BiAgCs2I4Br2 (space group I4/mmm) by MS2 (remark: doubtful: it includes the strain energy of another functional's geometry) → energy of mixing from Cs2AgBiBr6 and Cs2AgBiI6 in the Fm-3m structure 5.478 meV/atom